First-principles data

Si(100)-(2×1), with one OH and one H on each dimer, and every OH on the same side of the row, band of the N-C stretch of CH2 bonded to C and N (mixed with the N-C stretch of CH3 bonded to N; skeletal bend at Hf bonded to three N and O; one mode per cell) at the reacting site after the step O-H* + Hf(NEtMe)4 → O-Hf(NEtMe)3* + HNEtMe, 1.2 nm² cell
functional: PBEsol
remark: not checked against measurements; the product may have lower forms; rough, from few k-points
infrared intensity (per cell, summed over both in-plane directions): 48 km/mol

SiO2(101) (α-cristobalite, 4.9 single silanols/nm²), band of the antisymmetric Si-C stretch of CH3 bonded to Si (mixed with the rock of CH3 bonded to Si; skeletal bend at Si bonded to two C, N and O; one mode per cell) at the reacting site after the step O-H* + SiMe2(NMe2)2 → O-SiMe2(NMe2)* + HNMe2, simulation cell of 1.6 nm²
functional: rev-vdW-DF2
remark: not checked against measurements; the product may have lower forms
infrared intensity (per cell, field normal to the surface): 7.3 km/mol

β-Si3N4(0001) with 6.0 NH2/nm² and 6.0 NH/nm², band of the antisymmetric N-H stretch of weakly hydrogen-bonded NH2 bonded to Si (5 modes per cell) at the reacting site before the step N-H* + Hf(NMe2)4 → N-Hf(NMe2)3* + HNMe2, simulation cell of 1.5 nm²
functional: r²SCAN+rVV10
remark: not checked against measurements
infrared intensity (per cell, field normal to the surface): 18 km/mol